compound  space group  method  result
TlNbI<sub>3</sub>Br<sub>2</sub>Cl  P1  r2SCAN+rVV10  shear modulus 4 GPa; elastic modulus 10 GPa
Pt<sub>7</sub>I<sub>2</sub>Br<sub>12</sub>  Cmce  r²SCAN  shear modulus 2 GPa; elastic modulus 7 GPa
Mg<sub>3</sub>WO<sub>6</sub>  P2<sub>1</sub>/c  r2SCAN+U  shear modulus 67 GPa; elastic modulus 176 GPa
CsTlZrTe<sub>2</sub>Se  P2<sub>1</sub>/c  r²SCAN  shear modulus 5 GPa
K4SnSi7As12  C2/c  r²SCAN  shear modulus 19 GPa; elastic modulus 49 GPa
ordered Cs<sub>0.875</sub>Li<sub>0.125</sub>Pb  Pa-3  r2SCAN+rVV10  shear modulus 5 GPa; elastic modulus 13 GPa
Tm<sub>5</sub>S<sub>7</sub>  C2/m  r2SCAN+rVV10  shear modulus 47 GPa; elastic modulus 121 GPa
MgSi<sub>11</sub>C<sub>11</sub>  P3m1  GGA-PBEsol  shear modulus 172 GPa; elastic modulus 402 GPa
KZnGa<sub>3</sub>P<sub>4</sub>  P3m1  GGA-PBEsol  shear modulus 36 GPa; elastic modulus 90 GPa
ScZr<sub>2</sub>C<sub>3</sub>  P-3m1  r²SCAN  shear modulus 136 GPa; elastic modulus 333 GPa
Sc<sub>3</sub>Sb<sub>2</sub>S  P-3m1  r²SCAN  shear modulus 48 GPa; elastic modulus 120 GPa
Ti<sub>2</sub>Mo<sub>2</sub>C<sub>3</sub>  R-3m  r²SCAN  shear modulus 141 GPa; elastic modulus 361 GPa
ScWN<sub>2</sub>  P6<sub>3</sub>/mmc  r²SCAN  shear modulus 129 GPa; elastic modulus 338 GPa
lanthanum(III) tungstate (La<sub>2</sub>W<sub>3</sub>O<sub>12</sub>)  C2/c  r²SCAN  shear modulus 30 GPa; elastic modulus 78 GPa
CsCuPTeSe<sub>2</sub>  P2<sub>1</sub>/c  r²SCAN  shear modulus 6 GPa; elastic modulus 16 GPa
PrCuO<sub>3</sub>  R-3c  r2SCAN+U  shear modulus 87 GPa; elastic modulus 224 GPa
CoNi3  P-6m2  r²SCAN  shear modulus 97 GPa; elastic modulus 253 GPa
Al4LaNaSi4  P-3m1  GGA-PBEsol  shear modulus 32 GPa; elastic modulus 80 GPa
CaTcRuGe<sub>2</sub>  I-4m2  r²SCAN  shear modulus 43 GPa; elastic modulus 114 GPa
Ga<sub>5</sub>Al<sub>5</sub>BiSb<sub>7</sub>As<sub>2</sub>  P1  r²SCAN  shear modulus 35 GPa; elastic modulus 87 GPa
potassium tetratitanate (K<sub>2</sub>Ti<sub>4</sub>O<sub>9</sub>)  C2/m  r2SCAN+U  shear modulus 48 GPa; elastic modulus 126 GPa
BaV<sub>4</sub>O<sub>9</sub>  P2/c  r2SCAN+U  shear modulus 53 GPa; elastic modulus 132 GPa
ordered BeTe<sub>0.8</sub>Se<sub>0.2</sub>  I-4m2  r2SCAN+rVV10  shear modulus 45 GPa; elastic modulus 109 GPa
CaAlO(BO3)  C2/c  r²SCAN  shear modulus 28 GPa; elastic modulus 75 GPa